{"compound": "silanol-terminated alpha-quartz SiO2 (0001) surface, 9.7 OH nm⁻², all geminal", "system": "etch step (*O)2SiF2 + HF(g) + H2O(g) → (*O)SiF3 + *OH + H2O(g) (HF breaking the Si-O back bond, with H2O as the proton's relay), 1.44 nm² slab cell", "method": "r²SCAN+rVV10", "remark": "not checked against measurements; a better way to the gas may need less", "desorption energy of the gaseous reaction product [eV]": 0.67}
{"compound": "bare Si(100) slab with p(2×2) buckled dimer rows", "system": "etch step (*Si)2(*SiF)SiF → the surface without it + SiF2(g) (SiF2 leaving, with its neighbour's F; once the site has reacted with 1 F2), 1.18 nm² slab cell", "method": "r²SCAN+rVV10", "remark": "this method missed its lab check on desorption; for the first to leave a perfect terrace; its electronic state is in doubt; other bonds change too", "desorption energy of the gaseous reaction product [eV]": 1.83}